Calculated properties

DFT (r2SCAN) predicts that Ag2F5 (C2/m, No. 12) (remark: without LO-TO splitting) has a highest zone-center phonon of 594 cm-1. DFT (r2SCAN) predicts that Cs2ZrMo3O12 (C2/c, No. 15) (remark: without LO-TO splitting) has a highest zone-center phonon of 972 cm-1. r²SCAN+rVV10 gives Cs2Zn3S4 (Ibam, No. 72) (remark: without LO-TO splitting) a highest zone-center phonon of 336 cm-1. r²SCAN+U predicts that Ba3Fe2SnO9 (P-3m1, No. 164) (remark: without LO-TO splitting) has a highest zone-center phonon of 680 cm-1. DFT (r2SCAN) predicts that Sr6InRu2O12 (C2/m, No. 12) (remark: has imaginary modes; without LO-TO splitting) has a highest zone-center phonon of 792 cm-1. DFT (r2SCAN) gives Ag3ZnF6 (P21/c, No. 14) (remark: without LO-TO splitting) a highest zone-center phonon of 437 cm-1. DFT (r2SCAN) gives Y2Be2GeO7 (P-421m) (remark: without LO-TO splitting) a highest zone-center phonon of 977 cm-1. r²SCAN+rVV10 gives AuS2O6F2 (P-1, No. 2) (remark: has imaginary modes; without LO-TO splitting) a highest zone-center phonon of 1320 cm-1. r²SCAN+U predicts that Ca2HfMoO6 (P21/c, No. 14) (remark: without LO-TO splitting) has a highest zone-center phonon of 792 cm-1. DFT (r2SCAN) gives Gd3NbO7 (Cmcm, No. 63) (remark: has imaginary modes; without LO-TO splitting) a highest zone-center phonon of 878 cm-1. DFT (r2SCAN) gives Ag2S2O7 (P-1) (remark: without LO-TO splitting) a highest zone-center phonon of 1261 cm-1. r²SCAN+rVV10 predicts that K2AgVSe4 (Fddd) (remark: has imaginary modes; without LO-TO splitting) has a highest zone-center phonon of 373 cm-1.